First-principles data

- LaRh$_2$(110) grown on RbTmS$_2$(10$\bar{1}$1): r2SCAN+rVV10 (remark: this method failed a lab check: work of separation) ideal work of separation (W$_{sep}$) 1.20 J/m2
- I-42d MgSiAs2(110) on I-42d AgAlSe2(110), fit 2: r2SCAN+rVV10 ideal work of adhesion 0.78 J/m2, smallest atom-to-atom distance between the two slabs 2.36 Å, interface dipole Δ -0.15 eV
- Cr(110) grown on AlInP$_2$(100) [zincblende (110)]: r2SCAN+rVV10 (remark: this method failed a lab check: work of separation) ideal work of separation (W$_{sep}$) 2.96 J/m2
- YGa$_2$(10$\bar{1}$1) grown on Sc$_2$C(01$\bar{1}$1): r2SCAN+rVV10 ideal work of separation (W$_{sep}$) 1.98 J/m2, shortest nearest-neighbour distance across the interface 2.06 Å, work function of the film minus that of the substrate 1.00 eV